Formula & Symmetry & System & Functional & Remark & Result \\
\hline
initially bare Si$_{0.5}$Ge$_{0.5}$(100)-p(2×2) with buckled dimers after adsorption of 13.1 H per nm² & - & 1.23 nm² surface cell & r2SCAN+rVV10 & a rebuilt layer, which a real surface needn't reach; from a provisional projection; one random arrangement of the alloy & mean ICOHP per H–Si bond, added H with 1 Si neighbours -6.09 eV; ICOBI-derived mean bond order of H–Si bonds formed by added H having 1 Si in the first coordination shell 0.94 \\
gallium phosphide GaP & - & Ga vacancy paired with substitutional N on the P site, charge -2, spin 1/2, about C1 symmetry, nucleus: P with 3 Ga at 2.33 to 2.37 Å, 3.44 Å from the atom with the most spin & HSE06 hybrid DFT & - & ∫(ρ↑ − ρ↓) dV over the atom's Voronoi cell 0.263 electrons; PAW-sphere s spin population of the atom 0.024 electrons; integrated p spin density inside the atomic PAW sphere 0.139 electrons \\
boron interstitial in amorphous TaC & - & largest interstitial voids as initial sites, relaxed, arithmetic mean over sites & PBEsol on r2SCAN geometries & the same calculation in r2SCAN missed its lab check; a learned potential made the glass; the glass settled further at some sites; single hops understate the barrier to diffusion & lowest hopping barrier (single jump) 0.65 eV; saddle-point solution energy of the lowest-barrier hop vs. bulk B 0.64 eV \\
amorphous In-Ga-Zn oxide (In:Ga:Zn = 4:1:1) & - & Zn atom (neighbours O at 1.86, 1.91, 2.01 and 2.17 Å; nearest metal In at 3.10 Å; 3.87 Å from the defect) at interstitial H (charge +1; as a hydroxyl; nearest metals Ga at 2.7 Å, Ga at 2.7 Å, In at 2.8 Å, In at 2.8 Å and In at 3.0 Å) & r2SCAN ΔSCF & not checked against measurements; a learned potential made the glass; without the cell's charged background, about 0.2 eV higher per unit of positive charge & Zn 2p binding energy relative to the average for zinc in the defect-free film -0.47 eV \\
amorphous In2O3 & - & O atom (bonded to 4 In at 2.11 to 2.43 Å), defect-free, quenched sample 7 & HSE06 on r2SCAN geometries & such values missed their lab check; a learned potential made the glass & ¹⁷O quadrupolar coupling constant C_Q -2.36 MHz \\
In-Ga-Zn oxide (amorphous, 3:2:1 metal atomic ratio) & - & Ga atom (bonded to 4 O; 3.02 Å from the defect) at interstitial H (charge -1; as H on metal; nearest metals In at 1.8 Å, In at 2.2 Å, Ga at 3.0 Å, Zn at 3.6 Å and In at 3.7 Å) & r2SCAN meta-GGA & such values missed their lab check; a learned potential made the glass; usually not the lowest form at this charge; includes a lasting rearrangement of the glass & C_Q(⁷¹Ga) -22.5 MHz; η (EFG) 0.29 \\
Ge(100)-(2×1) surface made up of H–Ge–Ge–SH dimers with all SH groups on one side of the row & - & band of the rock of CH3 bonded to N (mixed with the antisymmetric deformation of CH3 bonded to N; the highest in wavenumber of 3 such; 3 modes per cell) at the reacting site after the step S-H* + Hf(NMe2)4 → S-Hf(NMe2)3* + HNMe2, cell area 1.3 nm² & DFT (PBEsol) & not checked against measurements; the product may have lower forms; rough, from few k-points & infrared band strength per cell, summed over the two in-plane axes 130 km/mol \\
4H-SiC & P63mc & N on C's site next to a vacancy of Si, on the hexagonal site of C and the quasi-cubic site of Si, net spin 1 μB at charge 0 and 2 μB at charge -1 & HISS & may be a broken-symmetry spin state; such values missed their lab check & Franck–Condon shift d$_{FC}$ in charge state 0, from the geometry of charge state -1 0.40 eV; Huang–Rhys factor for lattice relaxation after the charge-state change -1 → 0, evaluated in charge state 0 5.7; ħω_eff, charge state q = 0, along the 0/-1 configuration coordinate 62 meV; Franck–Condon shift d$_{FC}$ in charge state -1, from the geometry of charge state 0 0.32 eV; Huang–Rhys factor for lattice relaxation after the charge-state change 0 → -1, evaluated in charge state -1 4.7; ħω_eff, charge state q = -1, along the 0/-1 configuration coordinate 58 meV \\
amorphous InGaO_x (In/Ga = 1/2) & - & Ga atom (neighbours O at 1.81, 1.82 and 1.90 Å; H at 1.62 Å; nearest metal Ga at 3.15 Å; 1.62 Å from the defect) at an O vacancy holding one H (charge +1; as H on metal; the missing O was bonded to 2 In and 1 Ga; nearest metals Ga at 1.7 Å, In at 2.1 Å, In at 2.3 Å, Ga at 3.4 Å and Ga at 3.5 Å) & HSE06 on r2SCAN geometries & such values missed their lab check; a learned potential made the glass & C_Q(⁷¹Ga) 14.8 MHz; η (EFG) 0.88 \\
zinc-blende AlP & F$\bar{4}$3m, no. 216 & substitutional Pd on the Al site & r2SCAN with HSE06 band edges & - & most positive stable charge state 1 e \\
hexagonal La2O3 & P-3m1 & Y on La's site, charge +1, spin 1/2, about C1 symmetry, nucleus: La with 7 O at 2.33 to 2.80 Å, 2.8 Å from the atom with the most spin & PBEsol on HSE06 geometries & - & ∫(ρ↑ − ρ↓) dV over the atom's Voronoi cell -0.005 electrons \\
amorphous InGaZnO$_{4}$ with 6.9 OH groups/nm² & - & N atom (in C12H33N4Zr; bonded to 2 C and Zr; one of 2 alike) of reacted Zr(NEtMe)4 (turned into C12H33N4Zr (with H from the slab, on Ga and O)), coverage 0.43 × 10¹⁴ cm⁻² & PBEsol ΔSCF on r2SCAN+rVV10 geometries & its lab check passed, but had no case like this; one small patch, and a learned potential made the glass; the surface is metastable, as it has a lower form; other products may be lower & N 1s core-level binding energy (CLBE, from the surface's pre-adsorption vacuum level, aligned to one measured peak) 402.02 eV \\
a-HfAl$_{2}$O$_{5}$ & - & reaction Hf-O + H2 → Hf-H + H-O of one molecule with one Hf-O bond, d(Hf–O) = 2.07 Å, bond selected for a low-lying product, attacked Hf 7-fold coordinated by O, leaving O bonded to 2 Al and 1 Hf, angles 103°, 104° to the bond & PBE0-D3(BJ) on r2SCAN+rVV10 geometries & the same calculation in r2SCAN+rVV10 missed its lab check on reaction energies; a learned potential made the glass; other bonds change too; the search is unsure in glasses with a metal; the attacked bond doesn't fully break & ΔE$_{rxn}$ (vs. free molecule + empty glass, negative = favourable) 0.25 eV \\
a free-standing (110) film of 10 cation layers cut from rock salt (Fm-3m) AlN & - & 2×2 cell, with 5 H2O taken up on each face per 46 Å² cell & r2SCAN+rVV10 & not checked against measurements; some molecules are loosely bound and turn easily; sensitive to the arrangement of H; the k-mesh can miss a band edge & average bulk-based EA of the two surfaces -2.62 eV \\
Si dangling bond back-bonded to three Si atoms near the HfO$_{2}$/Si(001) interface & - & 0.7 Å into the Si from interface 2, the lower (001) face of Si against HfO2, total charge 0, reaction: Si-H + NH3 → Si-NH2 + H2 & r2SCAN meta-GGA & one path at one site in one model; an end point may not be fully relaxed; not checked against measurements & IS energy vs. isolated neutral passivated site + NH$_{3}$(g) -0.58 eV \\
O diffusion along the Σ17 (530)[001] symmetric tilt grain boundary in bcc Mo & - & - & r2SCAN meta-GGA & this method missed its lab check & barrier to interstitial diffusion of O along [001] 1.13 eV; barrier to interstitial diffusion of O along [3$\bar{5}$0] 1.27 eV \\
amorphous Ga$_{2}$O$_{3}$ & - & O atom (bonded to 3 Ga; 3.00 Å from the defect) at an O vacancy (charge 0; the missing O was bonded to 3 Ga; nearest metals Ga at 1.4 Å, Ga at 1.6 Å, Ga at 2.3 Å, Ga at 3.1 Å and Ga at 3.6 Å) & r2SCAN meta-GGA & not checked against measurements; a learned potential made the glass; with the core hole its sign may differ & O 1s BE shift (initial state only) vs. mean O BE of the defect-free film -0.23 eV; ΔE$_{B}$(O 1s, initial state) with respect to the same site in the defect-free cell -0.09 eV \\
substrate-free ZrO$_{2}$ film 6 cation layers thick, cut parallel to the (001) plane of the monoclinic P21/c crystal & - & 2×1 cell, bare, 1 Ge_Zr per 54 Å² cell, dopants in the middle layers & r2SCAN+rVV10 & not checked against measurements; the doped film is only metastable & avg. effective CN of Ge 4.9; average Ge bond length 1.875 Å; average Bader charge of Ge 2.48 e; average bond vector change in regions remote from the dopants 0.04 Å \\
Zn_4 cluster supported on a MoTe$_{2}$ monolayer & - & most stable configuration found, no reaction with the surface & r2SCAN+rVV10 & this method missed its lab check & energy gain per atom on clustering of isolated adatoms (positive if clustering is favorable) 0.31 eV; energy cost of splitting off one atom as an isolated adatom 0.40 eV; ΔE per atom relative to bulk metal 1.17 eV; binding energy per atom relative to free atoms (positive = bound) 0.52 eV; ΔE of fission into supported clusters of size 2 and 2 0.77 eV \\
reaction Al(Cp)* → Al* + (Cp)* on Al-terminated Ni2Al3(10-11) & - & - & optB88-vdW//rev-vdW-DF2 & this method puts whole depositions too far uphill & energy of reaction with all species adsorbed separately -0.85 eV \\
gallium nitride GaN & - & substitutional In on the Ga site paired with substitutional B on the Ga site, charge 0, atom: N with 1 B at 1.62 Å, 2 Ga at 1.98 to 1.99 Å and 1 In at 2.14 Å, 1.6 Å from the defect & PBEsol ΔSCF on r2SCAN geometries & such values missed their lab check & N 1s core-level binding energy shift from the defect-free crystal 0.05 eV \\
α-quartz SiO2(0001) with 9.7 geminal silanols per nm², after 6.3 exchanges per nm² of OH for F & - & one impact of a neutral 50 eV Ar atom, incident along the normal, aimed at a point 0.1 Å from the highest Si atom, on a line that passes 1.10 Å from F 0.1 Å above the top and 1.50 Å from O 0.4 Å below the top, slab at 0 K, at the moment of the greatest force on the projectile & RPBE on r2SCAN geometries & not checked against measurements; one trajectory, not a mean & P.E. w.r.t. the resting slab and a non-interacting projectile 19.30 eV \\
Ru(CH$_{3}$)(CO)$_{2}$(ads) → Ru(CO)$_{2}$(ads) + CH$_{3}$(ads) on Ru(0001) & - & - & rev-vdW-DF2 & this method missed its lab check; a ligand is bound by another atom than usual & activation barrier relative to the adsorbed reactant 0.29 eV \\
adsorbed Mn monomer on compressively strained Ta(110) (1.5%, biaxial) & - & - & r2SCAN+rVV10 & - & nearest Ta neighbor distance in the transition-state geometry of the most favorable hop 2.66 Å; perpendicular height at the transition state for the most favourable hop, referenced to the clean surface's highest atom 2.17 Å; q$_{Bader}$(TS), lowest-barrier hop 0.10 e; adatom local spin magnetic moment, magnitude, by Hirshfeld analysis at the saddle of the minimum-barrier hop 4.48 μB \\